crystal, space group, functional, theoretical band gap [eV]
Cs2PdC2, "P-3m1, no. 164", rSCAN, 1.84